At the r²SCAN level, NiGe2O6 in P42/mnm, tetragonal shows a theoretical density of 6.05 g/cm^3, an energy relative to the most stable decomposition products of 50 meV atom⁻¹ and a cohesive energy (E_coh) of 4.70 eV atom⁻¹. According to r²SCAN+rVV10, Bi2Te in P-3m1, trigonal has a theoretical density of 8.63 g/cm^3, a cohesive energy (E_coh) of 2.68 eV atom⁻¹ and a DOS at the Fermi level of 0.042 per eV per atom. According to r²SCAN, BiBeSiBO6 in Pca21, orthorhombic has a theoretical density of 5.59 g/cm^3, an energy relative to the most stable decomposition products of 91 meV atom⁻¹ and a cohesive energy (E_coh) of 5.82 eV atom⁻¹. At the r²SCAN level, Ag5In2O6 in P-31m shows a theoretical density of 7.81 g/cm^3, an energy relative to the most stable decomposition products of 27 meV atom⁻¹, a cohesive energy (E_coh) of 3.57 eV atom⁻¹ and a DOS at the Fermi level of 0.45 per eV per atom. At the r²SCAN level, ordered BeSnAs0.5P1.5 in C2, monoclinic shows a theoretical density of 4.29 g/cm^3, an energy relative to the most stable decomposition products of 6 meV atom⁻¹ and a cohesive energy (E_coh) of 3.67 eV atom⁻¹. At the r²SCAN level, Sc8Hf3TaN12 in C2, monoclinic shows a theoretical density of 7.62 g/cm^3, an energy relative to the most stable decomposition products of 21 meV atom⁻¹, a cohesive energy (E_coh) of 6.96 eV atom⁻¹ and a DOS at the Fermi level of 0.22 per eV per atom. At the r²SCAN level, Na2HoF5 in C222, orthorhombic shows a theoretical density of 4.50 g/cm^3 and an energy relative to the most stable decomposition products of 76 meV atom⁻¹. At the r²SCAN+U level, CsTlNi2Cr3O12 in P213, cubic shows a theoretical density of 4.80 g/cm^3 and an energy relative to the most stable decomposition products of -6 meV atom⁻¹. According to r²SCAN, CaLa3Te4 in Pm-3m, cubic has a theoretical density of 5.93 g/cm^3, an energy relative to the most stable decomposition products of 23 meV atom⁻¹, a cohesive energy (E_coh) of 4.70 eV atom⁻¹ and a DOS at the Fermi level of 0.53 per eV per atom. According to r²SCAN, Mg5Ga6O14 in C2/m, monoclinic has a theoretical density of 5.02 g/cm^3, an energy relative to the most stable decomposition products of 46 meV atom⁻¹ and a cohesive energy (E_coh) of 5.05 eV atom⁻¹. According to r²SCAN, Ni12Be7 in R-3 has a theoretical density of 7.10 g/cm^3, an energy relative to the most stable decomposition products of 146 meV atom⁻¹, a cohesive energy (E_coh) of 4.52 eV atom⁻¹ and a DOS at the Fermi level of 0.68 per eV per atom. According to r²SCAN+rVV10, Cs3InSb2 in C2/m, monoclinic (no spin) has a theoretical density of 4.78 g/cm^3 and a cohesive energy (E_coh) of 2.37 eV atom⁻¹.